Simulation summary

compound; space group; functional; result
Ni2PdCu3; R-3m; DFT (r2SCAN); average volume per atom 11.8 Å^3/atom
lanthanum copper gallium selenide La3CuGaSe7; P63, hexagonal; r2SCAN+rVV10; calculated band-gap energy 0.00 eV
scandium zirconium arsenide ScZrAs; P4/nmm, tetragonal; DFT (r2SCAN); "arsenic 4p occupation number per atom 4.0; band center ε_4p − E_F of occupied As states -3.80 eV"
strontium vanadium oxide SrV13O18; P1, triclinic; r2SCAN+U; "avg. Bader charge (Sr) 1.72 e; avg. Bader charge (V) 1.75 e; avg. Bader charge (O) -1.36 e"
Ba2SiSe5; Cm; r2SCAN+rVV10; average volume per atom 30.3 Å^3/atom
BaCdP2O7; P-1; DFT (r2SCAN); B_0 73 GPa
strontium gold gallium nitride Sr2AuGaN; P21/m, monoclinic; DFT (r2SCAN); "magnitude of the N quadrupole coupling constant 0.384 MHz; highest pure quadrupole resonance frequency of nitrogen 0.334 MHz"
TaNbCo; Fmmm; DFT (r2SCAN); "volume-normalized absorption cross section of a small nanosphere in water (400–700 nm) 11 μm²/μm³; volume-normalized absorption cross section of a small nanosphere in water (700–1350 nm) 3.3 μm²/μm³"
BaY2F8; I-42m; DFT (r2SCAN); "electron DOS effective mass 0.56 mₑ; effective density of states for electrons at T = 300 K 1.1e+19 per cm³; gap to the next-higher conduction band 1.06 eV; hole density-of-states effective mass 36 mₑ; effective valence band density of states (300 K) 5.5e+21 per cm³; energy separation ΔE to the next valence band 0.00 eV"
intermetallic La2Ag3Al; Cm, monoclinic; DFT (r2SCAN); E_f -0.35 eV per atom
intermetallic Pd4AgZn15; P4/mmm, tetragonal; DFT (r2SCAN); "CIELAB lightness L* 86; a* (CIELAB colour) -1; CIE 1976 b* coordinate 6; chroma C* 6"
C28H34N8O8S2; P-1, triclinic; r2SCAN+rVV10; electron band mass 20.00 mₑ